Calculated properties

HSE predicts that the (010) ordered Ga$_{0.4}$Al$_{0.6}$As$_{0.8}$Sb$_{0.2}$ surface [Imm2, orthorhombic] (4.1-Å-thick slab) has a calculated electronic band gap of 1.9 eV.